DFT-PBE run on (001) TiNiGe surface [Pnma], 10.6 Å thick layer finished: workfunction = 3.89 eV
DFT (LDA) run on (100) ordered PtGe0.5Si0.5 surface [Pmn21], 5.5 Å thick layer finished: workfunction = 5.09 eV
rev-vdW-DF2 run on GeBiSbTe4 [R3m], sheet, 1 layer finished: ΔEf = -0.09 eV atom⁻¹
DFT-r2SCAN run on TaTi3Si4 [Pmmm], Ag dopant on a Ti site (site 1 of 3), sublattice concentration 1/12 finished: mean density of states in a window of roughly ±0.4 eV centred on EF = 0.524 states/eV per atom
WC run on (100) TaWN2 surface [Pmn21], 4.6 Å thick layer finished: workfunction = 3.39 eV
DFT-PBEsol run on V6GaSi [Pm-3], Cu dopant on a Ga site, sublattice concentration 1/4 finished: substitutional energy = 1.10 eV
DFT-PBE run on NaLiCu2Se2 [P4mm] finished: shear modulus (VRH average) = 16.19 GPa, modulus of elasticity (Hill average) = 41.24 GPa, C11 = 91.32 GPa, C12 = 8.48 GPa
DFT (LDA) run on (010) ordered Mg0.25Zn0.75O surface [Cm], 6.5 Å thick layer finished: ionization potential (IP) = 6.24 eV